Simulation summary

We ran transition-state theory on r2SCAN+rVV10 (no better than guessing on published processes) on the initial uptake of tetrakis(dimethylamido)titanium after the inhibitor acetylacetone (enol) (100 Pa; a layer with a one-molecule gap in each cell wherever it stays) on bare Ru(0001) versus amorphous Si3N4 with 4.3 NH2 and 4.3 NH per nm² (precursor at 10 Pa) (remark: this method missed its lab check on sticking probabilities; first steps on ideal surfaces, not a film's selectivity; one patch of a glass that a learned potential made; the slab has a lower form; this approach missed its lab check on selectivity; uptake on Ru(0001) may be too high) and found that its decadic logarithm of the uptake rate ratio r(Ru(0001))/r(Si3N4) at 150 °C is 3.3, its decadic logarithm of the uptake rate ratio r(Ru(0001))/r(Si3N4) at 250 °C is 3.8 and its decadic logarithm of the uptake rate ratio r(Ru(0001))/r(Si3N4) at 350 °C is 3.0.